DFT results

monoclinic Sr2V(PO4)3 in C2/c; r2SCAN shifted to the HSE06 gap; refractive index at long wavelengths: 2.04; electronic permittivity: 4.16; refractive index at 589 nm: 2.38; birefringence at long wavelengths: 0.103; birefringence at 589 nm: 0.212; onset of direct absorption at 1 per μm: 2.28 eV
Tl2PdBr3F in Amm2; r2SCAN+rVV10 shifted to the HSE06 gap; refractive index at long wavelengths: 2.17; electronic permittivity: 4.69; refractive index at 589 nm: 2.29; birefringence at long wavelengths: 0.262; birefringence at 589 nm: 0.349; onset of direct absorption at 1 per μm: 2.55 eV